First-principles data

cubic Al4CdMnO8 [F-43m] was studied in PBEsol (remark: doubtful), where its m_h* (harmonic average over directions) equals 1.751 m₀.

Within PET-OMat-S (machine-learned potential), Al5As2Sb3 [Cm] is found to have a bulk elastic modulus of 55 GPa.

W_Mn in cubic CoRuMnV [F-43m] (1 out of 8) was studied in PBEsol, where its substitution energy equals 0.48 eV.

Within HSE06, neutral V_Co in tetragonal Sn4CoFe [I422] (24-atom supercell, referenced to the pure elements) (remark: doubtful: it includes the strain energy of another functional's geometry) is found to have an E_f of 0.58 eV.